Simulation summary

Q: What does RPBE give for Cd1 Pb2 S3 (space group P-3m1)?
A: The single-crystal elastic constant C33 is 84.26 GPa, the single-crystal elastic constant C44 is 28.33 GPa, the Poisson's ratio (Voigt–Reuss–Hill average) is 0.311, the speed of sound (longitudinal, polycrystalline) is 3.585 km s⁻¹, the aggregate shear-wave velocity V_S is 1.878 km s⁻¹ and the Debye temperature from elastic constants is 211.0 K.

Q: What does WC give for Au1 In1 Sn2 (space group P-3m1)?
A: The cell volume per atom is 26.1 Å³ per atom.

Task: estimate the PBE+U result for Gd2Ge3N4O3 (space group P-421m).
Answer: max. atomic spin moment m_s 6.850 μ_B

Q: What does HSE06@PBE give for Ge1 Mg1 O2 (space group P21/m) (keeping the SnMgO2 lattice)?
A: The calculated bandgap energy is 2.83 eV.

Q: What does DFT (LDA) give for Al4 Co1 Ni1 Pt2 (space group Pm)?
A: The cell volume per atom is 12.8 Å³ per atom.

Q: What does PET-OMAD-S+D3(BJ) (machine-learned potential) give for BaS2 (space group C2/c) (+3% biaxial strain in the (001) plane, other dimensions held)?
A: The ΔE vs. the undeformed cell is 12.51 meV per atom and the direction-averaged in-plane stress σ_ip (positive for tension) is 2.284 GPa.

Q: What does PET-OMat-S (machine-learned potential) give for Ge1 N8 Si5 (space group Pm) (ε_[100] = +2%, uniaxial)?
A: The ΔE vs. the undeformed cell is 3.736 meV per atom and the stress along the uniaxial loading direction (positive for tension) is 5.567 GPa.

Q: What does WC give for K1 Ni2 O4 Rb3 (space group Amm2) (under biaxial strain of +1.2% in the (001) plane)?
A: The max. atomic spin moment m_s is 1.186 μ_B.

Q: What does PET-OMAD-S (machine-learned potential) give for P1 Pb2 S6 Sc1 (space group Fm-3m) (remark: without LO-TO splitting)?
A: The maximum zone-center phonon frequency (no LO-TO splitting) is 409 cm^-1.

Q: What does DFT-PBE give for Mo1 Te8 W3 (space group Imm2) (remark: doubtful)?
A: The hole effective mass m_h* harmonically averaged over directions is 0.519 m₀.

Task: estimate the DFT-PBE result for Al1 As4 In4 P1 (space group I4mm).
Answer: calculated bandgap energy 0.00 eV

Task: estimate the HSE03 result for Mg3 O4 Zn1 (space group Pm-3m).
Answer: calculated bandgap energy 3.94 eV